[r2SCAN+rVV10] H-covered GaN(000-1) surface, neutral Mg atom on Ga's site, H on three top atoms in four, 1.05 nm² cell (remark: the polar slab has an unscreened field): mean length of the Mg atom's bonds to the host (in the second atomic layer) = 2.04 Å, mean length of the Mg atom's bonds to the host (in the fourth atomic layer) = 2.04 Å, mean length of the Mg atom's bonds to the host (in the sixth atomic layer) = 2.03 Å